DFT results

crystal & symmetry & case & method & remark & result \\
\hline
MgLa2MoO6 & R-3 & - & GGA-PBEsol & - & electronic density of states near the Fermi level (within about 0.4 eV) 0.332 states/eV per atom; spin polarisation in the vicinity of the Fermi level 91.73 %; maximum site-projected spin moment 1.087 Bohr magnetons \\
Mn2Fe2PdNi3 & P4/mmm & (110) surface, 3.7 Å film & GGA-PBEsol & - & surface formation energy 2.25 J/m2 \\
ordered Mg$_{0.5}$Cd$_{0.125}$Hg$_{0.125}$Zn$_{0.25}$Se & Pm, No. 6 & - & GW (G0W0@r2SCAN) & - & calculated VBM–CBM gap 2.04 eV \\
(001) HfAs surface & Cmcm, No. 63 & 4.4-Å-thick slab & r2SCAN+SOC & - & surface formation energy 1.32 J/m2 \\
Au$_{3}$Na$_{2}$KP$_{2}$ & R$\bar{3}$m, No. 166 & neutral K$_{Au}$ center, 32-atom cell, chemical potentials of the pure elements & PET-OMat-S+D3(BJ) (machine-learned potential) & - & energy of formation 1.50 eV \\
(101) SrHF surface & P4/nmm, No. 129 & 13.3-Å-thick slab & r²SCAN & - & ionization energy 4.92 eV \\
(110) ZnNb$_{2}$Hf$_{2}$ surface & I4/mmm, No. 139 & 7.0-Å-thick slab & HSE & - & electronic density of states near the Fermi level (within about 0.2 eV) 0.550 states/eV per atom \\
Sb2AsS2 & C2/m & Pd substituting for S (3-fold site), 1 in 12 & HSE & - & calculated max. energy gap near E$_{F}$ 0.575 eV; calculated energy separation between the highest filled and lowest empty states 0.575 eV \\
ordered MoS$_{0.75}$Se$_{0.75}$Te$_{0.5}$ & Cm, No. 8 & neutral Vac$_{S}$ center (site 3 of 3), 24-atom simulation cell & DFT-LDA & - & calculated energy separation between the highest filled and lowest empty states 0.121 eV \\
AlIn$_{5}$P$_{5}$Sb & P3m1, No. 156 & neutral Vac$_{Al}$ center, 48-atom simulation cell & HSE & doubtful: the moment doesn't fit the electron count, so bands are partly filled on this k-mesh & calculated max. energy gap near E$_{F}$ 0.244 eV; calculated energy separation between the highest filled and lowest empty states 0.000 eV; total magnetization of the cell 2 Bohr magnetons; maximum site-projected spin moment 0.382 Bohr magnetons \\
HfLi$_{2}$Cl$_{6}$ & - & free-standing 2D crystal & HSE12s & - & ionization energy 9.30 eV \\
Ca3Ir2Ge4 & C2/m & (010) surface, 4.3 Å film & r²SCAN & - & average nearest-neighbor distance 2.569 Å; z$_{max}$ − z$_{min}$ of the slab's atomic positions 3.066 Å; shortest interatomic distance 2.344 Å \\
Ga$_{3}$In$_{3}$PAs$_{5}$ & R3, No. 146 & - & DFT-LDA & - & spectral reflectance at 589 nm 39.50 %; refractive index at a wavelength of 589 nm 4.264; k (589 nm) 0.695; refractive index at a wavelength of 193 nm 1.043; k (193 nm) 2.481 \\
Ta2Ru3Co3 & P-4m2 & Zr substituting for Ta (next to 8 Co and 4 Ru), 1 in 8 & r²SCAN & - & ΔE$_{sub}$ 0.34 eV \\
In$_{4}$SiCS$_{2}$ & I$\bar{4}$2m, No. 121 & - & r²SCAN & - & reciprocal of the direction-averaged inverse hole effective mass 0.686 mₑ; G$_{H}$ 31.86 GPa; isotropic Young's modulus in the Voigt–Reuss–Hill (VRH) scheme 82.81 GPa; mixing energy relative to In$_{2}$CS and In$_{2}$SiS in the P$\bar{4}$m2 structure -1.679 meV per atom; Hill-averaged Poisson ratio 0.300; longitudinal sound velocity v$_{l}$ (polycrystalline) 4.760 km s⁻¹ \\
(110) Zn$_{3}$Cu$_{2}$Nb surface & P4/mmm, No. 123 & 6.0-Å-thick slab & r²SCAN & - & average nearest-neighbor distance 2.531 Å; z$_{max}$ − z$_{min}$ of the slab's atomic positions 4.398 Å; shortest interatomic distance 2.470 Å \\